Calculated properties

Sr2TeSe [P4/mmm] was studied in rSCAN (remark: doubtful: it includes the strain energy of another functional's geometry), where its alloy formation enthalpy from the Fm-3m parent compounds SrTe and SrSe equals 42.85 meV/atom.